Calculations on YTe2 (space group Immm) (spin-orbit: if heavy) with Eliashberg theory (on r2SCAN's linear response, with PBEsol's spin-orbit correction) yield a coherence length without defects in r2SCAN, with any correction for spin-orbit coupling of 5590 nm and a product of λ and the phonons' mean square energy in r2SCAN, with any correction for spin-orbit coupling of 59 meV².
With DFT-r2SCAN, we obtain for the (110) surface of CaGeAs2 (space group I-42d, tetragonal) a surface energy of 0.54 J/m2.
Calculations on Rb2TeS2 (space group Cmc2_1, orthorhombic) with DFT-r2SCAN yield an electronic permittivity by r2SCAN of 5.04.
Calculations on SrCd2Sb2 (space group P-3m1, trigonal) with DFT-HSE06 yield a calculated least direct gap of 0.67 eV.
With DFT-r2SCAN, we obtain for Ba2HgTeO6 (space group Fm-3m, cubic) a bulk modulus of 120 GPa.
With DFT-HSE06, we obtain for Rb16HgZn4P8 (space group R-3m, rhombohedral) a calculated band gap of 1.55 eV.
Calculations on ordered BSe0.5S0.5 (space group P-3m1, trigonal) (temperature: 300) with r2SCAN+D4 yield a mean lattice thermal conductivity with one isotope of each element at 300 K by the Boltzmann equation in r2SCAN of 128.21 W/(m K), a share of the heat-carrying phonons' scattering that is by four-phonon collisions at 300 K by the Boltzmann equation in r2SCAN of 2.0 % and a free path beyond which half of the heat is carried at 300 K by the Boltzmann equation in r2SCAN of 162.8 nm.
Calculations on ScHf2Ta4Nb8 (space group I4/mmm, tetragonal) with DFT-r2SCAN (remark: the magnetic order is undecided) yield a largest atomic moment of 0.47 μB, a magnetisation of 0.05 T, a size of the spin polarisation at Fermi level of 5 % and a lead of parallel spins over the best other order of -1 meV per magnetic atom.
With r2SCAN+U, we obtain for the (010) surface of K5CuO4 (space group P2_1/c, monoclinic) an ionization energy of 1.00 eV.
With r2SCAN+U, we obtain for Sc3MoO6 (space group R-3, rhombohedral) a free path beyond which half of the heat is carried at 300 K by the Boltzmann equation in r2SCAN+U of 64.0 nm and a share of the heat-carrying phonons' scattering that is by four-phonon collisions at 300 K by the Boltzmann equation in r2SCAN+U of 2.5 %.
With AMSET without the carriers' screening of phonons (r2SCAN's bands fitted to HSE06's, with spin-orbit coupling), we obtain for Cu3Au3Nb2Se8 (space group R3m, rhombohedral) (temperature: 600, bands: hse06, carriers: holes, doping: 19) a Seebeck coefficient with 10¹⁹ holes per cm³ at 600 K by AMSET of 484 μV/K, a peak power factor with holes at 600 K by AMSET of 33.1 μW/(cm K²), a peak power factor with holes at 600 K by AMSET along the best axis of 35.9 μW/(cm K²), a ratio of the best axis's peak power factor with holes at 600 K by AMSET to the worst axis's at that doping of 1.3 and a peak figure of merit with holes at 600 K for an assumed lattice of 1.21.
Calculations on cesium platinide (space group P6_3/mmc, hexagonal) with HSE06+D3 yield a volume of 41.5 Å³/atom.
With Meep, on r2SCAN+rVV10 with the gap of HSE06, we obtain for K2NaTe2I (space group P6_3/mmc, hexagonal) a wire-grid extinction ratio at 193 nm of 26.7 dB and a wire-grid transmittance at 193 nm of 29 %.
Calculations on Rh3Ge2 (space group P-3m1) with DFT-PBEsol yield a density of 10.20 g/cm³, an energy above competing phases of 18 meV/atom and a states at Fermi level of 0.28 per eV per atom.
With DFT-HSE06, we obtain for MgAs2O6 (space group P42/mnm) a calculated least direct gap of 2.86 eV and a density of 5.36 g/cm³.
With DFT-r2SCAN, we obtain for Ca3Rh5In (space group P-3m1) (spin-orbit: if heavy) a logarithmic mean energy of the phonons that couple in r2SCAN, with any correction for spin-orbit coupling of 13.3 meV, a product of λ and the phonons' mean square energy in r2SCAN, with any correction for spin-orbit coupling of 75 meV² and a thermodynamic critical field at 0 K of 0 mT.
With r2SCAN+U, we obtain for Li2TiMoO6 (space group R3) a formation energy of -2.51 eV/atom.
With r2SCAN+rVV10, we obtain for CsIn5Te8 (space group P2, monoclinic) a density of 5.13 g/cm³ and a cohesive energy of 2.95 eV/atom.
Calculations on RbZn2Sb2 (space group I4/mmm, tetragonal) (spin-orbit: if heavy) with Ziman's formula (on r2SCAN's electron-phonon coupling, with PBEsol's spin-orbit correction) yield a rise of the phonon-limited resistivity with temperature at 300 K in r2SCAN, with any correction for spin-orbit coupling of 0.341 % per K.
With r2SCAN+rVV10, we obtain for W2B3 (space group R-3m, rhombohedral) a density of 13.11 g/cm³, a cohesive energy of 7.43 eV/atom and a states at Fermi level of 0.334 per eV per atom.
Calculations on PbSn7O16 (space group Fmmm, orthorhombic) with r2SCAN+rVV10 yield a volume of 12.2 Å³/atom.
Calculations on BaMg3Ag2 (space group P6/mmm) with DFT-r2SCAN yield a formation energy of -0.20 eV/atom.
With DFT-r2SCAN, we obtain for TiV3Ge2Si6 (space group C222, orthorhombic) a formation energy of -0.36 eV/atom.
Calculations on BeAl2Ta2O9 (space group Cc) with DFT-r2SCAN yield a bulk modulus of 199 GPa.